First-principles data

Formula & Case & Functional & Remark & Result \\
\hline
clean amorphous InGaZnO$_4$ surface & etch step *GaF + HF(g) → *GaF-F + H (on 1 O), where F is shared with In (HF splitting its H-F bond; once the site has reacted with 1 HF), at a site with one Ga that starts bonded to O at 1.87, O at 1.89, O at 1.90, O at 1.94 and F at 2.20 Å, 1.16 nm² cell & r²SCAN+rVV10 & one patch of a glass that a learned potential made; the reference surface relaxed to a lower form; the saddle covers only a later part of the step & Ga-F distance at the transition state (a bond that the reaction forms) 2.51 Å; scissile F–H bond length in the transition structure 1.56 Å \\
(110) face of GaAs with no preadsorbed species & etch step *GaF + HF(g) → *GaF-F + H (on 1 As) (HF splitting its H-F bond; once the site has reacted with 1 HF), computational cell spanning 1.35 nm² in the surface plane & r²SCAN+rVV10 & the saddle covers only a later part of the step & Ga-F distance at the transition state (a bond that the reaction forms) 1.97 Å; scissile F–H bond length in the transition structure 1.29 Å; TS imag. freq. (lower limit) 852 cm-1 \\